Calculated properties

monoclinic ScTl3Sb2S6 (C2/m, no. 12) by r2SCAN+rVV10 → average volume per atom 25 Å³/atom
orthorhombic U2RbSe5 (Immm, no. 71) by r2SCAN+rVV10 → average volume per atom 28 Å³/atom